First-principles data

According to HSE06, V_Ga near the interface of Al2O3 with the As-terminated (001) face of In0.5Ga0.5As (8.3 Å from interface 1 toward the In0.5Ga0.5As bulk, top As-terminated (001) In0.5Ga0.5As/Al2O3 boundary, bonds to 4 As) (remark: one site in one model; one charge is only metastable; the defect moves or rebonds away from this site; not converged with the cell's size; this method missed its lab check; includes rebonding) has a 1D configuration coordinate offset ΔQ, charge states +1/-3 of 23.9 amu^½ Å.